Task: estimate the r2SCAN+rVV10 result for a (102)-oriented Cu$_5$Sm$_4$P$_7$ surface [I$\bar{4}$2m].
Answer: surface energy per unit area 1.11 J/m²

Task: estimate the DFT-r2SCAN result for a (010)-oriented Al$_4$Tc surface [Cm].
Answer: surface energy per unit area 1.65 J/m²

Q: What does r2SCAN+rVV10 give for a (211)-oriented OsTaB surface [Pmma]?
A: The surface energy per unit area is 3.37 J/m².

Q: What does DFT-r2SCAN give for a (100)-oriented Al$_3$CdSr surface [I4mm]?
A: The surface energy per unit area is 0.87 J/m².

Q: What does DFT-r2SCAN give for a (331)-oriented AlCuMgLi surface [F$\bar{4}$3m]?
A: The surface energy per unit area is 1.07 J/m².

Task: estimate the r2SCAN+rVV10 result for a (010)-oriented In$_4$HgSe$_3$ surface [Pmn2$_1$].
Answer: surface energy per unit area 0.35 J/m²

Q: What does DFT-PBEsol give for a (130)-oriented GaNb$_3$ surface [P4$_2$/n] (remark: perhaps lowered by a distortion)?
A: The surface energy per unit area is 2.24 J/m².

Q: What does DFT-r2SCAN give for the (103) surface of Hf5Hg3 [P4/mmm]?
A: The surface energy per unit area is 1.72 J/m².

Q: What does DFT-r2SCAN give for a (11$\bar{2}$6)-oriented Ni$_8$MnMg$_3$ surface [R3m]?
A: The surface energy per unit area is 1.86 J/m².

Q: What does DFT-r2SCAN give for a (111)-oriented VMgLiO$_4$ surface [Cmcm]?
A: The surface energy per unit area is 0.89 J/m².

Q: What does DFT-r2SCAN give for a (211)-oriented Ga$_4$Mn surface [Im$\bar{3}$m]?
A: The surface energy per unit area is 1.23 J/m².

Task: estimate the r2SCAN+rVV10 result for the (110) surface of La3SnC [Pm-3m] (remark: perhaps lowered by a distortion).
Answer: surface energy per unit area 0.99 J/m²